First-principles data

| crystal | system | theory | remark | reaction energy of the ligand's uptake [eV] |
|---|---|---|---|---|
| ZnF2(110) plus one ZnF2 unit | reaction Zn* + F* + Si(CH3)3(OCH3)(g) → Zn(OCH3)* + SiF(CH3)3(g) at the added Zn atom (originally bonded to 5 F), A = 1.65 nm² per surface cell | rev-vdW-DF2//r²SCAN+rVV10 | not checked against measurements | -0.47 |
| fluorinated anatase TiO2(101), with 10.3 F per nm² | reaction Ti(NMe2)2* + F* + Ga(NMe2)3(g) → Ti(NMe2)3* + GaF(NMe2)2(g) at a top Ti atom (originally bonded to 4 O and 2 F), A = 1.16 nm² per surface cell | HSE06-D3(BJ)//r²SCAN+rVV10 | not checked against measurements; a state may be metastable | 1.23 |
| alpha-AlF3 (01-12), 6-fold coordinated site | reaction Al(NMe3)* + NMe3(g) → Al(NMe3)2* at a top Al atom (originally bonded to 6 F), A = 1.92 nm² per surface cell | RPBE//r²SCAN+rVV10 | not checked against measurements; a state may be metastable | 0.46 |
| CdF2(111) | reaction Cd(OCH3)* + F* + Si(CH3)3(OCH3)(g) → Cd(OCH3)2* + SiF(CH3)3(g) at a top Cd atom (originally bonded to 7 F), A = 1.50 nm² per surface cell | RPBE//r²SCAN+rVV10 | not checked against measurements; a state may be metastable | -0.12 |